First-principles data

formula & symmetry & system & expt. & theory & result \\
\hline
Ba2SnTiO6 & P4/mmm, #123 & -0.5% biaxial strain in the (110) plane & - & PBE & strain energy Es 0.806 meV atom⁻¹; average in-plane stress (σxx + σyy)/2 (tensile > 0) -1.610 GPa \\
cubic SrTiO3 & Pm-3m, #221 & at 6 GPa & SrTiO3 (cubic perovskite, Pm-3m) at ambient pressure: band gap = 3.25 eV & PBE0 & computed bandgap energy 4.1 eV \\